In_Hf point defect close to the interface of amorphous HfO2 on amorphous In3GaZn2O8, 8-coordinated site (all O) in amorphous HfO2, 2.1 Å away from interface 1 by TASK (remark: one site in one model; one charge is only metastable; involves a charge at which the stack's own anions bond to each other; the same calculation in HSE06 missed its lab check) -> (+1/-1) charge transition level above the VBM of amorphous In3GaZn2O8 -0.13 eV
Zn_Al point defect close to the interface of amorphous Al2O3 on amorphous In3GaZn2O8, 4-coordinated site (all O) in amorphous Al2O3, 0.3 Å away from interface 1 by TASK (remark: one site in one model; one charge is only metastable; involves a charge at which the stack's own anions bond to each other; the same calculation in HSE06 missed its lab check) -> (+1/0) charge transition level above the VBM of amorphous In3GaZn2O8 -1.01 eV